Relaxed structures from a DFT study of Sn on Ga's site at the perfect screw dislocation in GaAs (F-43m)

They can include metastable forms and reference structures, such as a clean host or a free molecule. Learned potentials proposed many of the starting structures, and made any amorphous part.

The defect in the dipole's cell (As288Ga287Sn, net moment 1 μB), relaxed in r2SCAN:
576
Lattice="21.2493 -19.6576 2.0034 20.655 19.6576 -2.0062 0 0 16.0337" pbc="T T T"
Ga 30.106 10.234 -0.971
As 13.843 9.345 -0.754
As 27.776 9.465 -0.754
Ga 13.839 6.891 -0.681
As 25.466 6.18 -0.561
Ga 16.156 10.179 -0.6
Ga 23.124 10.262 -0.568
As 16.156 12.633 -0.566
Ga 25.43 13.562 -0.593
As 18.511 6.123 -0.507
Ga 20.82 6.965 -0.488
As 20.811 9.42 -0.531
As 23.116 12.718 -0.507
Ga 18.464 13.476 -0.474
Ga 18.539 3.671 -0.363
As 18.441 15.929 -0.329
Ga 20.74 16.785 -0.297
Ga 40.727 0.4 0.023
As 20.662 19.234 -0.032
Ga 5.79 0.484 0.111
As 25.688 -3.67 0.383
Ga 14.121 -2.955 0.379
As 5.689 2.924 0.383
Ga 35.988 3.611 0.439
Ga 28.005 -2.852 0.467
Sn 30.068 0.518 0.511
As 33.686 2.733 0.627
Ga 8.004 3.697 0.618
As 11.853 -3.883 0.691
As 8.01 6.162 0.731
As 30.408 -6.939 0.831
Ga 11.811 -6.298 0.772
Ga 31.29 6.959 0.909
As 10.337 9.401 0.977
As 31.291 9.416 0.984
As 9.459 -6.969 1.12
Ga 10.33 6.94 1.059
Ga 32.719 -6.144 1.194
As 28.936 6.277 1.233
Ga 12.669 10.17 1.205
As 32.705 -3.662 1.276
As 12.727 2.783 1.327
Ga 28.931 3.862 1.334
Ga 26.613 10.286 1.291
As 15.019 6.088 1.368
Ga 24.3 6.999 1.45
As 17.326 9.376 1.421
As 24.296 9.455 1.421
As 26.615 12.746 1.362
Ga 14.987 13.443 1.428
Ga 7.042 -2.766 1.526
Ga 15.031 3.631 1.516
As 21.989 6.156 1.524
Ga 17.332 6.921 1.473
Ga 19.638 10.216 1.474
As 19.629 12.67 1.523
Ga 21.937 13.515 1.521
As 4.741 -3.637 1.583
Ga 35.038 -2.93 1.589
As 26.656 2.909 1.589
As 10.712 -0.568 1.657
As 19.708 2.85 1.678
Ga 22.009 3.701 1.664
As 21.903 15.967 1.678
Ga 12.945 0.369 1.914
Ga 26.578 0.443 1.907
As 17.498 -0.454 2.018
As 34.934 -0.486 1.955
As 24.32 -0.401 1.988
Ga 2.284 0.439 2.002
Ga 19.789 0.403 1.963
Ga 37.245 0.374 2.024
As 6.959 -0.332 2.093
As 20.008 -16.807 2.293
Ga 22.31 -15.953 2.307
As 22.193 -3.694 2.286
Ga 17.569 -2.905 2.271
Ga 24.494 -2.842 2.324
As 22.285 -13.499 2.444
As 19.921 -6.989 2.44
Ga 22.231 -6.147 2.443
As 15.268 -3.752 2.401
As 37.179 2.816 2.393
Ga 4.535 3.731 2.405
Ga 17.629 -12.743 2.493
Ga 24.596 -12.662 2.516
As 17.621 -10.285 2.543
As 24.594 -10.204 2.545
Ga 19.934 -9.445 2.491
Ga 15.28 -6.206 2.537
As 15.314 -13.582 2.594
As 26.91 -6.905 2.603
As 29.261 -3.624 2.612
Ga 10.612 -2.914 2.611
Ga 26.907 -9.362 2.677
As 9.176 3.012 2.719
Ga 12.967 -9.475 2.76
As 12.969 -7.026 2.773
Ga 29.243 -6.101 2.779
Ga 32.501 3.655 2.752
As 32.477 6.116 2.845
Ga 30.111 10.253 3.042
Ga 9.077 0.608 3.065
As 11.524 6.106 3.132
As 33.925 -7.037 3.191
Ga 8.289 -6.098 3.188
Ga 29.941 0.69 3.248
Ga 11.524 3.64 3.226
Ga 31.568 -2.92 3.338
As 30.13 3.091 3.31
Ga 13.844 6.91 3.33
Ga 27.766 7.037 3.285
As 13.838 9.367 3.257
As 27.777 9.485 3.274
As 8.315 -3.628 3.361
Ga 16.156 10.184 3.409
Ga 23.121 10.254 3.442
As 16.153 12.638 3.444
Ga 25.426 13.552 3.408
As 18.503 6.111 3.501
As 25.461 6.192 3.451
Ga 20.814 6.957 3.519
As 20.808 9.412 3.477
As 23.114 12.709 3.499
Ga 18.462 13.479 3.535
As 36.231 -3.762 3.568
Ga 3.547 -2.832 3.647
As 16.217 2.809 3.582
Ga 18.527 3.656 3.647
Ga 25.475 3.738 3.576
Ga 38.53 -2.909 3.696
As 23.174 2.89 3.69
As 18.437 15.934 3.683
Ga 20.735 16.789 3.717
As 27.827 -0.351 3.923
As 38.475 -0.457 3.96
As 3.39 -0.393 3.988
As 20.941 -0.426 3.994
Ga 16.261 0.371 3.963
Ga 23.209 0.442 3.967
Ga 40.761 0.402 4.008
As 20.651 19.238 3.996
As 13.934 -0.483 4.066
Ga 5.656 0.44 4.073
Ga 33.913 0.381 4.074
As 23.481 -16.77 4.287
Ga 18.833 -15.997 4.331
As 18.732 -3.729 4.29
Ga 21.03 -2.875 4.26
Ga 18.76 -6.182 4.438
As 25.685 -3.643 4.392
Ga 14.078 -2.927 4.387
As 31.683 -0.581 4.364
As 5.71 2.907 4.393
As 18.804 -13.541 4.476
As 25.762 -13.474 4.527
Ga 21.115 -12.698 4.458
As 21.105 -10.241 4.497
Ga 23.42 -9.402 4.533
As 16.451 -7.022 4.528
As 23.408 -6.944 4.473
Ga 27.994 -2.796 4.468
Ga 35.996 3.635 4.46
Ga 14.15 -12.758 4.644
Ga 16.458 -9.476 4.564
Ga 25.724 -6.104 4.563
Ga 28.076 -12.655 4.697
As 14.146 -10.307 4.714
As 28.077 -10.203 4.703
As 11.744 -3.661 4.678
As 33.688 2.792 4.654
Ga 7.998 3.832 4.678
As 30.414 -6.971 4.845
Ga 11.759 -6.145 4.773
As 7.988 6.253 4.754
Ga 30.404 -9.427 4.93
Ga 31.28 6.95 4.916
As 10.341 9.407 4.987
As 31.287 9.409 4.989
As 9.451 -6.942 5.137
Ga 10.334 6.951 5.066
Ga 32.767 -6.301 5.186
Ga 12.672 10.169 5.239
As 32.81 -3.881 5.257
As 28.945 6.212 5.252
Ga 26.598 10.3 5.305
As 12.72 2.734 5.366
Ga 28.925 3.765 5.385
As 15.013 6.071 5.377
As 17.325 9.372 5.428
As 24.29 9.453 5.433
As 26.598 12.749 5.378
Ga 14.989 13.439 5.445
Ga 7.061 -2.809 5.501
Ga 15.028 3.607 5.535
As 21.982 6.158 5.534
Ga 17.328 6.914 5.482
Ga 24.292 6.997 5.464
Ga 19.639 10.215 5.482
As 19.633 12.671 5.529
Ga 21.944 13.518 5.528
As 4.747 -3.653 5.584
Ga 35.083 -2.959 5.586
As 26.627 2.931 5.597
Ga 9.041 0.556 5.671
As 19.705 2.85 5.686
Ga 22.006 3.705 5.673
As 21.916 15.974 5.682
As 35.141 -0.509 5.947
Ga 19.769 0.401 5.946
Ga 26.671 0.488 5.89
As 17.491 -0.462 5.969
As 6.833 -0.388 6.024
As 24.387 -0.384 5.99
Ga 2.287 0.439 6.05
Ga 37.385 0.374 6.022
Ga 12.85 0.329 6.13
As 20.012 -16.809 6.299
Ga 22.313 -15.96 6.312
As 22.2 -3.686 6.301
Ga 17.558 -2.909 6.267
Ga 24.5 -2.828 6.341
As 15.26 -3.761 6.383
As 37.199 2.809 6.395
Ga 4.532 3.729 6.388
As 22.288 -13.505 6.451
Ga 17.633 -12.734 6.505
Ga 24.598 -12.665 6.525
Ga 19.937 -9.439 6.503
As 19.924 -6.984 6.454
Ga 15.277 -6.214 6.533
Ga 22.235 -6.141 6.455
As 15.318 -13.566 6.615
As 17.624 -10.277 6.557
As 24.588 -10.211 6.552
As 26.898 -6.933 6.605
As 29.225 -3.665 6.589
Ga 12.962 -9.479 6.735
Ga 26.907 -9.39 6.678
As 12.959 -7.025 6.72
As 9.171 2.869 6.652
Ga 29.221 -6.124 6.777
Ga 10.61 -3.014 6.825
Ga 32.434 3.646 6.79
As 31.649 -0.599 6.927
As 32.459 6.11 6.856
Ga 31.569 -3.033 7.147
As 10.696 -0.589 7.082
As 11.508 6.101 7.136
Ga 30.105 10.24 7.05
As 33.926 -7.043 7.245
Ga 8.268 -6.104 7.211
Ga 11.48 3.64 7.203
As 30.112 2.902 7.32
Ga 13.84 6.889 7.338
Ga 27.759 7.044 7.269
As 13.844 9.341 7.268
As 27.771 9.485 7.271
As 8.272 -3.648 7.402
Ga 16.157 10.176 7.418
Ga 25.429 13.562 7.428
As 18.51 6.123 7.513
As 25.459 6.189 7.46
Ga 20.82 6.966 7.532
As 20.81 9.421 7.489
Ga 23.123 10.263 7.452
As 16.156 12.631 7.454
As 23.115 12.719 7.512
Ga 18.464 13.474 7.543
As 36.229 -3.767 7.595
Ga 3.563 -2.825 7.65
As 16.24 2.816 7.6
Ga 25.472 3.735 7.61
Ga 38.526 -2.913 7.714
As 23.169 2.89 7.698
Ga 18.538 3.671 7.658
As 18.443 15.927 7.691
Ga 20.741 16.783 7.721
As 27.75 -0.403 7.941
Ga 33.812 0.32 7.877
As 38.468 -0.465 8.013
As 3.491 -0.381 8.005
As 20.916 -0.421 7.993
Ga 16.425 0.38 7.97
Ga 23.205 0.439 7.952
Ga 40.743 0.4 8.039
As 20.665 19.232 7.988
As 14.185 -0.504 8.055
Ga 5.792 0.484 8.129
Ga 29.943 0.584 8.236
As 23.477 -16.768 8.301
Ga 18.842 -15.991 8.34
As 18.719 -3.722 8.297
Ga 21.019 -2.87 8.266
Ga 18.75 -6.178 8.447
As 25.688 -3.663 8.397
Ga 14.122 -2.954 8.398
As 5.69 2.923 8.401
As 18.809 -13.539 8.483
As 25.764 -13.474 8.538
Ga 21.119 -12.698 8.463
As 21.107 -10.244 8.505
Ga 23.419 -9.406 8.542
As 16.439 -7.015 8.538
As 23.407 -6.951 8.482
Ga 28.001 -2.824 8.482
Ga 35.978 3.604 8.453
Ga 16.447 -9.472 8.575
Ga 25.721 -6.116 8.568
As 33.668 2.73 8.627
Ga 8.004 3.696 8.635
Ga 14.132 -12.746 8.657
Ga 28.071 -12.635 8.741
As 14.125 -10.283 8.722
As 28.076 -10.187 8.728
As 11.853 -3.881 8.709
As 8.01 6.162 8.748
As 30.406 -6.959 8.848
Ga 11.812 -6.296 8.79
Ga 30.409 -9.419 8.942
Ga 31.286 6.958 8.927
As 10.336 9.401 8.997
As 31.291 9.415 9.002
As 9.46 -6.964 9.138
Ga 10.33 6.941 9.078
Ga 32.726 -6.186 9.19
As 32.73 -3.723 9.246
As 28.938 6.261 9.238
Ga 12.667 10.175 9.225
As 12.726 2.785 9.346
Ga 28.95 3.84 9.318
Ga 26.612 10.289 9.319
As 15.017 6.091 9.389
As 17.324 9.378 9.442
As 24.295 9.458 9.442
As 26.615 12.748 9.386
Ga 14.981 13.449 9.442
Ga 7.041 -2.766 9.545
Ga 15.03 3.634 9.536
As 21.989 6.157 9.545
Ga 17.331 6.923 9.492
Ga 24.299 7.003 9.472
Ga 19.636 10.218 9.493
As 19.626 12.672 9.543
Ga 21.934 13.515 9.541
As 4.74 -3.637 9.604
Ga 35.045 -2.934 9.586
As 26.663 2.904 9.593
As 10.711 -0.567 9.675
As 19.708 2.851 9.699
Ga 22.009 3.702 9.687
As 21.9 15.968 9.698
As 34.922 -0.492 9.918
Ga 12.944 0.37 9.933
Ga 26.605 0.433 9.911
As 17.498 -0.454 10.041
As 24.335 -0.398 9.996
Ga 2.286 0.439 10.021
Ga 19.788 0.404 9.99
Ga 37.235 0.366 10.013
As 6.959 -0.331 10.113
As 20.01 -16.808 10.312
Ga 22.312 -15.953 10.325
As 22.195 -3.693 10.302
Ga 17.568 -2.905 10.291
Ga 24.496 -2.838 10.34
As 15.268 -3.753 10.419
As 37.169 2.807 10.406
Ga 4.535 3.732 10.423
As 22.284 -13.5 10.461
Ga 17.625 -12.746 10.51
Ga 24.595 -12.664 10.533
Ga 19.932 -9.446 10.508
As 19.921 -6.99 10.457
Ga 22.231 -6.146 10.46
As 15.308 -13.587 10.61
As 17.619 -10.287 10.56
As 24.591 -10.207 10.562
As 26.906 -6.912 10.616
Ga 15.279 -6.206 10.555
As 29.263 -3.643 10.598
Ga 10.612 -2.912 10.629
Ga 26.904 -9.365 10.692
As 9.176 3.014 10.737
Ga 12.966 -9.476 10.778
As 12.969 -7.027 10.79
Ga 29.235 -6.104 10.788
Ga 30.055 0.603 10.779
Ga 32.478 3.638 10.767
As 32.478 6.103 10.855
Ga 9.076 0.609 11.084
Ga 30.112 10.249 11.06
As 33.919 -7.033 11.213
Ga 8.289 -6.097 11.208
Ga 31.583 -2.917 11.245
Ga 11.524 3.642 11.245
As 11.523 6.109 11.151
As 30.135 2.991 11.256
Ga 27.782 7.011 11.299
As 13.833 9.379 11.28
As 27.783 9.467 11.292
As 8.315 -3.627 11.38
Ga 13.841 6.919 11.351
Ga 16.152 10.192 11.427
Ga 25.425 13.553 11.428
As 18.503 6.113 11.52
As 25.467 6.189 11.467
Ga 20.814 6.959 11.538
As 20.807 9.414 11.496
Ga 23.12 10.255 11.461
As 16.144 12.647 11.463
As 23.113 12.71 11.518
As 36.22 -3.756 11.583
As 16.217 2.81 11.6
Ga 25.489 3.734 11.577
Ga 18.454 13.485 11.553
Ga 38.52 -2.907 11.71
Ga 3.544 -2.832 11.667
As 23.186 2.888 11.706
Ga 18.527 3.657 11.666
As 18.425 15.939 11.703
Ga 20.726 16.791 11.735
As 27.946 -0.328 11.865
As 38.457 -0.457 11.966
As 3.388 -0.393 12.009
As 20.96 -0.424 12.014
Ga 33.864 0.329 12.048
Ga 16.26 0.371 11.983
Ga 23.237 0.438 11.984
Ga 40.748 0.4 12.02
As 20.638 19.24 12.012
As 31.646 -0.627 12.078
As 13.934 -0.483 12.084
Ga 5.654 0.441 12.092
As 23.482 -16.77 12.305
Ga 18.824 -16.001 12.347
As 18.737 -3.728 12.308
Ga 21.036 -2.874 12.277
As 25.706 -3.636 12.399
Ga 14.077 -2.927 12.405
Ga 28.015 -2.761 12.444
As 5.711 2.909 12.411
As 18.801 -13.544 12.492
As 25.763 -13.473 12.544
Ga 21.113 -12.698 12.474
As 21.105 -10.241 12.514
Ga 23.42 -9.399 12.549
As 16.453 -7.023 12.545
As 23.413 -6.941 12.488
Ga 18.761 -6.182 12.456
Ga 35.976 3.62 12.477
Ga 16.457 -9.477 12.581
Ga 25.73 -6.096 12.576
Ga 14.146 -12.763 12.661
Ga 28.076 -12.652 12.714
As 14.146 -10.311 12.73
As 28.078 -10.199 12.719
As 11.744 -3.663 12.695
As 33.674 2.758 12.658
Ga 7.998 3.835 12.696
Ga 11.759 -6.147 12.791
As 7.989 6.257 12.771
Ga 30.403 -9.414 12.947
As 30.414 -6.959 12.858
Ga 31.287 6.936 12.926
As 10.339 9.418 13.005
As 31.288 9.398 13.005
Ga 10.334 6.96 13.083
As 9.451 -6.945 13.155
Ga 32.762 -6.261 13.204
As 32.783 -3.844 13.251
As 28.967 6.153 13.259
Ga 12.664 10.193 13.261
Ga 26.603 10.291 13.318
As 12.72 2.734 13.383
Ga 28.959 3.682 13.35
As 15.012 6.073 13.392
As 17.323 9.375 13.443
As 24.292 9.449 13.449
As 26.6 12.742 13.393
Ga 7.061 -2.808 13.519
Ga 17.327 6.917 13.498
Ga 24.296 6.992 13.477
Ga 19.637 10.217 13.498
As 19.63 12.674 13.545
Ga 14.979 13.452 13.466
Ga 21.941 13.52 13.544
As 4.746 -3.653 13.603
Ga 35.058 -2.947 13.598
As 26.643 2.925 13.603
Ga 15.027 3.609 13.551
As 21.986 6.156 13.55
Ga 9.041 0.557 13.689
As 19.71 2.85 13.701
Ga 22.013 3.703 13.685
As 21.913 15.976 13.697
Ga 26.751 0.487 13.829
As 17.497 -0.462 13.985
As 35.108 -0.501 13.962
As 6.833 -0.388 14.042
As 24.447 -0.382 14
Ga 19.778 0.4 13.961
Ga 37.356 0.365 14.03
Ga 12.848 0.329 14.147
Ga 2.277 0.44 14.067
As 20.007 -16.81 14.314
Ga 22.308 -15.96 14.327
As 22.212 -3.683 14.316
Ga 17.56 -2.91 14.283
Ga 24.517 -2.828 14.346
As 15.261 -3.762 14.399
As 37.192 2.804 14.409
Ga 4.531 3.731 14.404
As 22.288 -13.504 14.467
Ga 17.628 -12.738 14.521
Ga 24.599 -12.661 14.541
Ga 19.936 -9.44 14.519
As 19.928 -6.983 14.47
Ga 15.277 -6.216 14.55
Ga 22.24 -6.14 14.47
As 15.314 -13.576 14.63
As 17.623 -10.28 14.573
As 24.592 -10.206 14.569
As 26.908 -6.921 14.619
As 29.244 -3.631 14.595
Ga 26.911 -9.381 14.694
As 12.959 -7.029 14.737
As 9.171 2.87 14.669
Ga 12.961 -9.483 14.751
Ga 29.23 -6.094 14.788
Ga 10.609 -3.015 14.841
Ga 32.474 3.637 14.804
As 31.743 -0.542 14.926
As 32.465 6.104 14.872
As 10.695 -0.59 15.098
Ga 8.267 -6.106 15.227
Ga 31.584 -2.957 15.168
Ga 11.479 3.641 15.219
As 11.508 6.103 15.151
As 33.911 -7.011 15.272
Ga 27.773 7.017 15.269
As 8.272 -3.65 15.419
As 30.132 2.946 15.385
As 36.21 -3.754 15.614
As 16.241 2.814 15.614
Ga 25.482 3.726 15.619
Ga 38.509 -2.907 15.735
Ga 3.56 -2.823 15.666
As 23.176 2.887 15.711
As 38.445 -0.459 16.032
As 3.487 -0.38 16.02
As 20.933 -0.42 16.003
As 27.714 -0.431 15.982
Ga 33.811 0.301 15.962
Ga 16.425 0.379 15.983
Ga 23.229 0.437 15.952
As 14.185 -0.506 16.07
As 23.474 -16.767 16.316
As 18.723 -3.721 16.312
Ga 21.025 -2.869 16.279
Ga 18.833 -15.994 16.355
As 18.808 -13.54 16.499
Ga 21.117 -12.699 16.479
As 21.107 -10.245 16.521
As 23.408 -6.953 16.499
Ga 18.752 -6.177 16.462
As 25.765 -13.471 16.555
Ga 16.448 -9.472 16.591
Ga 23.42 -9.407 16.558
As 16.44 -7.015 16.554
Ga 25.722 -6.122 16.584
Ga 14.136 -12.747 16.673
As 14.126 -10.284 16.739
As 28.078 -10.179 16.744
Ga 28.072 -12.629 16.757
Ga 30.41 -9.405 16.959
